{"formula": "Ta-Rh-Pt compound Ta5Rh4Pt", "sg": "No. 123", "case": "(110) surface plane, 6.0 Å thick", "xc": "HSE06", "N(E) within ~0.2 eV of EF [states/eV per atom]": 0.700}
{"formula": "Sc-Pd-Ag-Ga compound ScPd2AgGa2", "sg": "No. 164", "case": "(11-20) surface plane, 8.8 Å thick", "xc": "r2SCAN", "N(E) within ~0.2 eV of EF [states/eV per atom]": 0.455}
{"formula": "V9W", "sg": "P21/m", "case": "(010) surface, 6.3 Å film", "xc": "WC", "N(E) within ~0.2 eV of EF [states/eV per atom]": 1.524}
{"formula": "Cu-Al compound Cu4Al", "sg": "No. 11", "case": "(100) surface plane, 8.4 Å thick", "xc": "TM", "N(E) within ~0.2 eV of EF [states/eV per atom]": 0.390}
{"formula": "Zr3PdZn2", "sg": "P4/mmm", "case": "(110) surface, 9.4 Å film", "xc": "HISS", "N(E) within ~0.2 eV of EF [states/eV per atom]": 0.763}
{"formula": "Hf-Cr-In compound Hf2CrIn", "sg": "No. 123", "case": "(110) surface plane, 11.5 Å thick", "xc": "TASK", "N(E) within ~0.2 eV of EF [states/eV per atom]": 0.642, "spin polarization around the Fermi energy [%]": -41.10, "maximum local spin moment [μ_B]": 3.457}
{"formula": "Mg-Au-Bi compound Mg6AuBi2", "sg": "No. 189", "case": "(10-10) surface plane, 19.8 Å thick", "xc": "HSE06", "N(E) within ~0.2 eV of EF [states/eV per atom]": 0.131}
{"formula": "Sr-Pd compound Sr2Pd", "sg": "No. 140", "xc": "SCAN+rVV10", "N(E) within ~0.2 eV of EF [states/eV per atom]": 0.476}
{"formula": "Co-Pt-Ni compound Co2PtNi3", "sg": "No. 166", "case": "(0001) surface plane, 18.5 Å thick", "xc": "HSE06", "N(E) within ~0.2 eV of EF [states/eV per atom]": 0.264}
{"formula": "TiWN", "sg": "I41md", "case": "(110) surface, 8.9 Å film", "xc": "LDA", "N(E) within ~0.2 eV of EF [states/eV per atom]": 0.787}
{"formula": "SrPtIn", "sg": "P213", "case": "(001) surface, 14.0 Å film", "xc": "r2SCAN+SOC", "N(E) within ~0.2 eV of EF [states/eV per atom]": 0.485}
{"formula": "Hf-In compound Hf5In2", "case": "(100) thin film, ~13 Å slab cut parallel to the {211} planes of the cubic parent structure", "xc": "r2SCAN", "N(E) within ~0.2 eV of EF [states/eV per atom]": 1.032}
{"formula": "Sn-Hg-Bi compound Sn2HgBi2", "sg": "No. 2", "case": "(001) surface plane, 17.2 Å thick", "xc": "LDA", "N(E) within ~0.2 eV of EF [states/eV per atom]": 0.460}
{"formula": "LaPt3Sb", "sg": "I4mm", "case": "(100) surface, 8.3 Å film", "xc": "PBEsol", "N(E) within ~0.2 eV of EF [states/eV per atom]": 0.635}
{"formula": "Co-Ni-Cu compound Co4NiCu", "sg": "No. 156", "case": "(11-20) surface plane, 4.9 Å thick", "xc": "HSE06", "remark": "doubtful: the run may have ended in a false, metastable or unconverged electronic or spin state", "N(E) within ~0.2 eV of EF [states/eV per atom]": 0.198, "spin polarization around the Fermi energy [%]": 10.44, "maximum local spin moment [μ_B]": 2.177}
{"formula": "Mg-Pd-Zn compound Mg2Pd3Zn4", "sg": "No. 12", "case": "(001) surface plane, 15.0 Å thick", "xc": "PBEsol", "N(E) within ~0.2 eV of EF [states/eV per atom]": 0.324}
{"formula": "palladium arsenide (Pd3As2)", "sg": "No. 72", "case": "(010) surface plane, 20.5 Å thick", "xc": "MGGAC", "N(E) within ~0.2 eV of EF [states/eV per atom]": 0.339}
{"formula": "Nb-Mo compound Nb2Mo3", "sg": "No. 166", "case": "(0001) surface plane, 9.2 Å thick", "xc": "rMS-RPBEl", "N(E) within ~0.2 eV of EF [states/eV per atom]": 0.996}
{"formula": "iron indium selenide (FeIn2Se4)", "sg": "No. 121", "xc": "PBEsol", "N(E) within ~0.2 eV of EF [states/eV per atom]": 0.384, "spin polarization around the Fermi energy [%]": -99.66, "maximum local spin moment [μ_B]": 3.179}
{"formula": "Mg-Sc-Ag compound Mg4Sc3Ag", "sg": "No. 123", "case": "(110) surface plane, 4.9 Å thick", "xc": "HSE06", "N(E) within ~0.2 eV of EF [states/eV per atom]": 0.917}
{"formula": "BaCa", "sg": "P4/nmm", "case": "(101) surface, 8.3 Å film", "xc": "r2SCAN+SOC", "N(E) within ~0.2 eV of EF [states/eV per atom]": 1.534}
{"formula": "V-Ir compound V5Ir", "sg": "No. 65", "case": "(100) surface plane, 4.3 Å thick", "xc": "PBEsol", "N(E) within ~0.2 eV of EF [states/eV per atom]": 1.421}
{"formula": "titanium vanadium silicide (Ti2V3Si4)", "sg": "No. 14", "case": "(010) surface plane, 6.4 Å thick", "xc": "HSE06", "N(E) within ~0.2 eV of EF [states/eV per atom]": 0.511}
{"formula": "Rh-Co-Al compound Rh2CoAl", "sg": "No. 225", "xc": "rMS-RPBEl", "N(E) within ~0.2 eV of EF [states/eV per atom]": 1.151, "average Fermi velocity [10⁵ m/s]": 1.908, "spin polarization around the Fermi energy [%]": -40.61, "maximum local spin moment [μ_B]": 1.990}